First-principles data

[a collision-limit estimate on ωB97M(2)//PBE0-D3(BJ)] gas-phase reaction ZnHPh → ZnH + Ph (remark: not checked against measurements): upper-bound log10 k(p→∞) at 200 °C, with k in s⁻¹ = -21.2, upper-bound log10 k(p→∞) at 300 °C, with k in s⁻¹ = -14.4, upper-bound log10 k(p→∞) at 400 °C, with k in s⁻¹ = -9.6
[a collision-limit estimate on ωB97M(2)//PBE0-D3(BJ)] gas-phase reaction GaH2(tBu) → GaH2 + tBu (remark: not checked against measurements): upper-bound log10 k(p→∞) at 200 °C, with k in s⁻¹ = -12.0, upper-bound log10 k(p→∞) at 300 °C, with k in s⁻¹ = -6.8, upper-bound log10 k(p→∞) at 400 °C, with k in s⁻¹ = -3.1
[a collision-limit estimate on CCSD(T)//PBE0-D3(BJ)] gas-phase reaction PF5 → PF4 + F (remark: not checked against measurements): upper-bound log10 k(p→∞) at 200 °C, with k in s⁻¹ = -42.6, upper-bound log10 k(p→∞) at 300 °C, with k in s⁻¹ = -32.0, upper-bound log10 k(p→∞) at 400 °C, with k in s⁻¹ = -24.5
[a collision-limit estimate on CCSD(T)//PBE0-D3(BJ)] the gas-phase reaction [Ir(CO)4]2 → 2 Ir(CO)4 (remark: not checked against measurements; the dimer is a loose pair): upper-bound log10 k(p→∞) at 200 °C, with k in s⁻¹ = -2.2, upper-bound log10 k(p→∞) at 300 °C, with k in s⁻¹ = 1.7, upper-bound log10 k(p→∞) at 400 °C, with k in s⁻¹ = 4.4
[a collision-limit estimate on ωB97M-V//PBE0-D3(BJ)] gas-phase reaction LaCp2(NEtMe) → LaCp2 + NEtMe (remark: not checked against measurements): upper-bound log10 k(p→∞) at 200 °C, with k in s⁻¹ = -19.0, upper-bound log10 k(p→∞) at 300 °C, with k in s⁻¹ = -12.3, upper-bound log10 k(p→∞) at 400 °C, with k in s⁻¹ = -7.7
[a collision-limit estimate on r2SCAN-D4//PBE0-D3(BJ)] gas-phase reaction Pb(OMe)4 → Pb(OMe)3 + OMe (remark: not checked against measurements): upper-bound log10 k(p→∞) at 200 °C, with k in s⁻¹ = 4.9, upper-bound log10 k(p→∞) at 300 °C, with k in s⁻¹ = 7.4, upper-bound log10 k(p→∞) at 400 °C, with k in s⁻¹ = 9.1
[a collision-limit estimate on CCSD(T)//PBE0-D3(BJ)] gas-phase reaction Ti(NMe2)3(NSi2H6) → Ti(NMe2)3 + NSi2H6, NSi2H6: disilylamido (remark: not checked against measurements): upper-bound log10 k(p→∞) at 200 °C, with k in s⁻¹ = -29.6, upper-bound log10 k(p→∞) at 300 °C, with k in s⁻¹ = -21.0, upper-bound log10 k(p→∞) at 400 °C, with k in s⁻¹ = -15.0
[a collision-limit estimate on PBE0-D3(BJ)] gas-phase reaction GaBr3(thf) → GaBr3 + THF, thf: tetrahydrofuran (remark: not checked against measurements): upper-bound log10 k(p→∞) at 200 °C, with k in s⁻¹ = 7.2, upper-bound log10 k(p→∞) at 300 °C, with k in s⁻¹ = 9.1, upper-bound log10 k(p→∞) at 400 °C, with k in s⁻¹ = 10.5
[a collision-limit estimate on ωB97M-V//PBE0-D3(BJ)] gas-phase reaction WI2 → WI + I (remark: not checked against measurements): upper-bound log10 k(p→∞) at 200 °C, with k in s⁻¹ = -16.9, upper-bound log10 k(p→∞) at 300 °C, with k in s⁻¹ = -11.2, upper-bound log10 k(p→∞) at 400 °C, with k in s⁻¹ = -7.3
[a collision-limit estimate on CCSD(T)//PBE0-D3(BJ)] gas-phase reaction HfCl4(OH2) → HfCl4 + H2O (remark: not checked against measurements): upper-bound log10 k(p→∞) at 200 °C, with k in s⁻¹ = 9.6, upper-bound log10 k(p→∞) at 300 °C, with k in s⁻¹ = 10.7, upper-bound log10 k(p→∞) at 400 °C, with k in s⁻¹ = 11.4
[a collision-limit estimate on ωB97M(2)//PBE0-D3(BJ)] gas-phase reaction [Ti(NCO)4]2 → 2 Ti(NCO)4 (remark: not checked against measurements): upper-bound log10 k(p→∞) at 200 °C, with k in s⁻¹ = 11.4, upper-bound log10 k(p→∞) at 300 °C, with k in s⁻¹ = 12.7
[a collision-limit estimate on r2SCAN-D4//PBE0-D3(BJ)] gas-phase reaction InCl(OH)2 → InCl(OH) + OH (remark: not checked against measurements): upper-bound log10 k(p→∞) at 200 °C, with k in s⁻¹ = -18.0, upper-bound log10 k(p→∞) at 300 °C, with k in s⁻¹ = -11.7, upper-bound log10 k(p→∞) at 400 °C, with k in s⁻¹ = -7.3
[a collision-limit estimate on r2SCAN-D4//PBE0-D3(BJ)] the gas-phase reaction In(vinyl)Cl2 → InCl2 + vinyl (remark: not checked against measurements): upper-bound log10 k(p→∞) at 200 °C, with k in s⁻¹ = -10.1, upper-bound log10 k(p→∞) at 300 °C, with k in s⁻¹ = -5.0, upper-bound log10 k(p→∞) at 400 °C, with k in s⁻¹ = -1.4
[a collision-limit estimate on ωB97M(2)//PBE0-D3(BJ)] the gas-phase reaction Cr(CO)5(OH2) → Cr(CO)4(OH2) + CO (remark: not checked against measurements; a structure keeps a stray imaginary mode): upper-bound log10 k(p→∞) at 200 °C, with k in s⁻¹ = 2.2, upper-bound log10 k(p→∞) at 300 °C, with k in s⁻¹ = 4.9, upper-bound log10 k(p→∞) at 400 °C, with k in s⁻¹ = 6.8
[a collision-limit estimate on CCSD(T)//PBE0-D3(BJ)] gas-phase reaction Ge(CF3)Cl3 → Ge(CF3)Cl2 + Cl (remark: not checked against measurements): upper-bound log10 k(p→∞) at 200 °C, with k in s⁻¹ = -24.5, upper-bound log10 k(p→∞) at 300 °C, with k in s⁻¹ = -17.1, upper-bound log10 k(p→∞) at 400 °C, with k in s⁻¹ = -12.0
[a collision-limit estimate on PBE0-D3(BJ)] gas-phase reaction Mo(NtBu)2I2 → Mo(NtBu)2I + I (remark: not checked against measurements): upper-bound log10 k(p→∞) at 200 °C, with k in s⁻¹ = -14.3, upper-bound log10 k(p→∞) at 300 °C, with k in s⁻¹ = -8.7, upper-bound log10 k(p→∞) at 400 °C, with k in s⁻¹ = -4.8